Sr6TeSe2I6 in C2/m by PBEsol+D3(BJ) (remark: doubtful: it includes the strain energy of another functional's geometry) → enthalpy of mixing ΔH_mix from the R3̄m end members Sr₂TeI₂ and Sr₂SeI₂ 5.057 meV per atom